Computed values

YSc4GaN6 (Pmmm); PET-OMAD-S+D3(BJ) (machine-learned potential) (remark: without LO-TO splitting); highest phonon wavenumber at q = 0 (without LO–TO splitting): 671 cm⁻¹
In2As (P6_3/mmc); MACE-MPA-0 (machine-learned potential) (remark: without LO-TO splitting); highest phonon wavenumber at q = 0 (without LO–TO splitting): 108 cm⁻¹